When ordered Hf$_{0.5}$Ti$_{0.5}$Cl$_4$ (P2, No. 3) (uniaxially strained by -1.5% along [001]) is calculated with HSE, the calculated E$_g$ is 3.7 eV.